DFT results

Within hybrid DFT (HSE06), Mg2Hg3Te3SSe (C2221) is found to have an energy of mixing ΔE_mix (reference states: Mg2Hg3S4Se and Mg2Hg3Te4Se, both in space group I-4m2) of 42.49 meV/atom.